Simulation summary

r2SCAN meta-GGA gives cleavage through a sheet of B on Si sites in the (111) plane of CoSi2 [Fm-3m] (fluorite-type structure, 2.05 B per nm² or 1 per 4 primitive cells of the plane, neutral cell, cut between atomic planes 1.53 Å apart, with Si outermost on both sides) (remark: not checked against measurements) an E_seg per B atom (bulk → relaxed cleavage surface, negative values weaken cohesion) of -0.55 eV, a relative shift of the relaxed separation work from the pure-crystal value of -5.4 % and a relaxed work of separation W_sep (both surfaces combined) of 3.18 J/m2.
r2SCAN meta-GGA gives cleavage through a sheet of B on Ga sites in the (10-10) plane of GaN [P6_3mc] (wurtzite phase, B areal density 1.51 nm⁻², i.e. 1 per 4 in-plane primitive cells, no net charge, cleavage between atomic layers separated by 1.84 Å, mixed Ga/N termination on each side) (remark: not checked against measurements) an E_seg per B atom (bulk → relaxed cleavage surface, negative values weaken cohesion) of -1.81 eV, a relative shift of the relaxed separation work from the pure-crystal value of -11.8 % and a relaxed work of separation W_sep (both surfaces combined) of 3.27 J/m2.